Calculated properties

AlAsInSb (P3m1), (11-20) surface plane, 8.6 Å film by HISS+SOC => calculated direct band gap 1.992 eV